First-principles data

When the ordered Cd$_{0.5}$Hg$_{0.5}$S (100) surface in Pna2$_{1}$, No. 33 (10.8 Å film) is calculated with HSE06, the surface energy σ is 0.3 J m-2.
When the cubic AlNaCs$_{2}$F$_{6}$ (110) surface (12.1 Å film) is calculated with PET-MAD-S 1.6 (machine-learned potential), the surface energy σ is 0.4 J m-2.
When the intermetallic Rh$_{5}$AgIn$_{4}$ (101) surface in P4/mmm, No. 123 (12.5 Å film) is calculated with r2SCAN+D3(BJ)-ATM, the surface energy σ is 2.1 J m-2.
We ran r2SCAN+D4 on the BeBaPH (11$\bar{2}$0) surface in P3m1, No. 156 (17.9 Å film) and found that its surface energy σ is 0.7 J m-2.
When the (11$\bar{2}$0) surface of cesium gold fluoride (CsAuF$_{6}$) in R$\bar{3}$m, No. 166 (4.0 Å film) is calculated with TM (remark: doubtful: it includes the strain energy of another functional's geometry), the surface energy σ is 0.1 J m-2.
We ran vdW-DF2 on the (110) surface of MgCN2 in I-42d (9.5 Å film) (remark: doubtful: it includes the strain energy of another functional's geometry) and found that its surface energy σ is 0.6 J m-2.
We ran LDA on the (110) surface of Y5GaAl4 in P4/mmm (10.1 Å film) (remark: doubtful: it includes the strain energy of another functional's geometry) and found that its surface energy σ is 1.3 J m-2.
When the (100) surface of magnesium niobium sulfide (MgNb$_{2}$S$_{4}$) in Pnnm, No. 58 (8.6 Å film) is calculated with r2SCAN+SOC (remark: doubtful: it includes the strain energy of another functional's geometry), the surface energy σ is 1.6 J m-2.
We ran SevenNet-0 (machine-learned potential) on the (0001) surface of manganese gallium silicide (Mn$_{2}$Ga$_{2}$Si) in P$\bar{3}$m1, No. 164 (10.0 Å film) and found that its surface energy σ is 1.2 J m-2.
We ran WC on the (010) surface of LaCoAl in C2/m (8.9 Å film) (remark: doubtful: it includes the strain energy of another functional's geometry) and found that its surface energy σ is 1.6 J m-2.
When the (101) surface of copper hafnium phosphide (CuHfP$_{2}$) in P4/nmm, No. 129 (9.9 Å film) is calculated with PBEsol, the surface energy σ is 1.5 J m-2.
When the ordered PbS$_{0.2}$Se$_{0.6}$Te$_{0.2}$ (100) surface in I4mm, No. 107 (6.5 Å film) is calculated with PET-OMat-S (machine-learned potential), the surface energy σ is 0.4 J m-2.
We ran r2SCAN on the (001) surface of palladium platinum germanide (Pd$_{3}$PtGe$_{2}$) in C2/c, No. 15 (3.8 Å film) and found that its surface energy σ is 1.2 J m-2.
We ran r2SCAN+rVV10 on the intermetallic IrNi (001) surface in I4$_{1}$/amd, No. 141 (9.3 Å film) (remark: doubtful: it includes the strain energy of another functional's geometry) and found that its surface energy σ is 3.5 J m-2.
We ran PBEsol on the (100) surface of dysprosium manganese germanide (DyMn$_{2}$Ge$_{2}$) in I4/mmm, No. 139 (3.9 Å film) and found that its surface energy σ is 1.8 J m-2.
When the (010) surface of rubidium gallium phosphide (RbGaP) in C2/m, No. 12 (5.9 Å film) is calculated with SevenNet-l3i5 (machine-learned potential), the surface energy σ is 0.2 J m-2.
We ran rev-vdW-DF2 on the (110) surface of zirconium vanadium nitride (Zr$_{4}$VN$_{4}$) in I4/m, No. 87 (9.8 Å film) (remark: doubtful: it includes the strain energy of another functional's geometry) and found that its surface energy σ is 2.9 J m-2.
When the (010) surface of CrMoAs2 in Pmc21 (6.2 Å film) is calculated with r2SCAN, the surface energy σ is 2.3 J m-2.
When the (010) surface of strontium gallium germanide (Sr$_{2}$Ga$_{2}$Ge) in C2/m, No. 12 (6.3 Å film) is calculated with PET-MAD-S 1.6 (machine-learned potential), the surface energy σ is 0.8 J m-2.
When the intermetallic WRhPt (110) surface in Imm2, No. 44 (8.9 Å film) is calculated with HSE12s (remark: doubtful: it includes the strain energy of another functional's geometry), the surface energy σ is 2.6 J m-2.
When the intermetallic MgSc$_{4}$Al$_{5}$ (110) surface in P4/mmm, No. 123 (6.7 Å film) is calculated with HSE12s (remark: doubtful: it includes the strain energy of another functional's geometry), the surface energy σ is 1.2 J m-2.
When the (100) surface of CeOBiS2 in P4/nmm (8.1 Å film) is calculated with PBEsol, the surface energy σ is 0.6 J m-2.
When the (10-10) surface of Ir5Co in P-62m (4.0 Å film) is calculated with PBEsol (remark: not the ground state), the surface energy σ is 3.2 J m-2.
We ran HSE06 on the intermetallic RuNi$_{4}$Ga$_{5}$ (110) surface in P4/mmm, No. 123 (8.3 Å film) (remark: doubtful: it includes the strain energy of another functional's geometry) and found that its surface energy σ is 1.4 J m-2.
We ran PBEsol on the (001) surface of calcium indium iridium germanide (CaIn$_{2}$Ir$_{4}$Ge$_{4}$) in I$\bar{4}$2m, No. 121 (13.1 Å film) and found that its surface energy σ is 1.8 J m-2.
When the intermetallic SrCaPtAl (11$\bar{2}$0) surface in R3m, No. 160 (10.8 Å film) is calculated with PBEsol, the surface energy σ is 0.8 J m-2.
When the rock-salt GaTe (001) surface in Fm$\bar{3}$m, No. 225 (11.6 Å film) is calculated with HSE06 (remark: doubtful: it includes the strain energy of another functional's geometry), the surface energy σ is 0.1 J m-2.
When the intermetallic Pt$_{3}$Ni$_{4}$ (010) surface in Immm, No. 71 (3.6 Å film) is calculated with MACE-MPA-0 (machine-learned potential), the surface energy σ is 1.9 J m-2.
When the intermetallic WRh (110) surface in P4/mmm, No. 123 (11.6 Å film) is calculated with r2SCAN+rVV10 (remark: doubtful: it includes the strain energy of another functional's geometry), the surface energy σ is 3.7 J m-2.
We ran HISS on the (10-10) surface of La3ZnAl3Si2 in P-62m (12.5 Å film) (remark: doubtful: it includes the strain energy of another functional's geometry) and found that its surface energy σ is 1.0 J m-2.
When the intermetallic Pd$_{5}$Ag$_{4}$ (100) surface in I4/mmm, No. 139 (8.4 Å film) is calculated with PET-MAD-S 1.6 (machine-learned potential), the surface energy σ is 1.5 J m-2.
We ran r2SCAN+rVV10 on the (100) surface of strontium nickel hydride (Sr$_{2}$NiH$_{5}$) in I4mm, No. 107 (10.3 Å film) and found that its surface energy σ is 0.9 J m-2.